When Ba2PtNi (11-20) (#160) (8.6 Å film) is calculated with r²SCAN, the electronic density of states near the Fermi level (within about 0.2 eV) is 0.681 states/eV per atom, the spin polarization P close to the Fermi level is -11.22 % and the largest on-site spin moment is 0.381 μB. When NiAu4 (110) (#87) (8.9 Å film) is calculated with r²SCAN, the electronic density of states near the Fermi level (within about 0.2 eV) is 0.542 states/eV per atom. When a thin film exposing the (100) face of gallium antimonide (about 14 Å thick, with Bi for the outermost Sb) is calculated with LDA, the electronic density of states near the Fermi level (within about 0.2 eV) is 0.446 states/eV per atom. We ran GAM on the (11-20) surface of LaIrZn (P-6m2) (6.5 Å film) and found that its electronic density of states near the Fermi level (within about 0.2 eV) is 0.445 states/eV per atom. We ran PBEsol on VWCr2 (110) (#225) (6.2 Å film) and found that its electronic density of states near the Fermi level (within about 0.2 eV) is 1.293 states/eV per atom. We ran r²SCAN+SOC on ScTi3In3 (0001) (#176) (11.7 Å film) and found that its electronic density of states near the Fermi level (within about 0.2 eV) is 1.018 states/eV per atom. When HfCoSi (#129) is calculated with HSE06, the electronic density of states near the Fermi level (within about 0.2 eV) is 0.505 states/eV per atom. We ran LDA on LiC6 (P6/mmm) and found that its electronic density of states near the Fermi level (within about 0.2 eV) is 0.160 states/eV per atom. When BaMg (#123) is calculated with r²SCAN, the electronic density of states near the Fermi level (within about 0.2 eV) is 0.827 states/eV per atom and the mean Fermi velocity ⟨vF⟩ is 5.225 10⁵ m/s. When TiFePt2 (100) (#139) (5.8 Å film) is calculated with WC (remark: doubtful), the electronic density of states near the Fermi level (within about 0.2 eV) is 0.924 states/eV per atom, the spin polarization P close to the Fermi level is -35.00 % and the largest on-site spin moment is 3.081 μB. When Ag8In3 (110) (#12) (7.4 Å film) is calculated with r²SCAN (remark: doubtful), the electronic density of states near the Fermi level (within about 0.2 eV) is 0.377 states/eV per atom. When hexagonal yttrium disilicide (10-11) (10.4 Å film) is calculated with r²SCAN+SOC, the electronic density of states near the Fermi level (within about 0.2 eV) is 0.417 states/eV per atom. When Mg3Y3Au2Ga (10-10) (#189) (13.1 Å film) is calculated with r²SCAN, the electronic density of states near the Fermi level (within about 0.2 eV) is 0.682 states/eV per atom. When Mg3PdCu (100) (#63) (8.9 Å film) is calculated with rev-vdW-DF2, the electronic density of states near the Fermi level (within about 0.2 eV) is 0.423 states/eV per atom. We ran HISS on Y3Ru2Au (110) (#123) (4.8 Å film) (remark: doubtful) and found that its electronic density of states near the Fermi level (within about 0.2 eV) is 0.486 states/eV per atom. We ran PBEsol on MnCoZn2 (#139) and found that its electronic density of states near the Fermi level (within about 0.2 eV) is 0.554 states/eV per atom, its mean Fermi velocity ⟨vF⟩ is 4.199 10⁵ m/s, its spin polarization P close to the Fermi level is -37.65 % and its largest on-site spin moment is 3.207 μB. We ran vdW-DF2 on a two-dimensional crystal of tantalum diselenide (#166) (1 layer) and found that its electronic density of states near the Fermi level (within about 0.2 eV) is 0.704 states/eV per atom. When Co4Pd (10-11) (#166) (8.8 Å film) is calculated with optB88-vdW, the electronic density of states near the Fermi level (within about 0.2 eV) is 1.116 states/eV per atom, the spin polarization P close to the Fermi level is -70.97 % and the largest on-site spin moment is 1.953 μB. We ran PBEsol on WRh (101) (#123) (11.2 Å film) and found that its electronic density of states near the Fermi level (within about 0.2 eV) is 0.756 states/eV per atom. We ran HSE06 on MnPdTe4 (010) (#12) (8.0 Å film) and found that its electronic density of states near the Fermi level (within about 0.2 eV) is 0.372 states/eV per atom, its spin polarization P close to the Fermi level is 29.92 % and its largest on-site spin moment is 4.132 μB. When ZrAu2Al (Fm-3m) is calculated with WC (remark: doubtful), the electronic density of states near the Fermi level (within about 0.2 eV) is 0.340 states/eV per atom. We ran r²SCAN on a thin film exposing the (100) face of MoCo2Pt (about 7 Å thick, with Ir for the outermost Co) and found that its electronic density of states near the Fermi level (within about 0.2 eV) is 0.750 states/eV per atom, its spin polarization P close to the Fermi level is -25.53 % and its largest on-site spin moment is 1.838 μB. When the (11-20) surface of Zr3C (R-3m) (8.1 Å film) is calculated with LDA, the electronic density of states near the Fermi level (within about 0.2 eV) is 1.165 states/eV per atom. When VTlF2 (#166) is calculated with r²SCAN, the electronic density of states near the Fermi level (within about 0.2 eV) is 0.200 states/eV per atom, the spin polarization P close to the Fermi level is 3.06 % and the largest on-site spin moment is 2.439 μB.